Computed values

Calculations on NiPb$_{3}$N$_{2}$O (space group P4/mmm) with DFT-r2SCAN yield a computed band gap of 0.00 eV.
Calculations on SnAlAgTe$_{4}$ (space group I$\bar{4}$) with SOGGA11-X yield a computed band gap of 2.83 eV.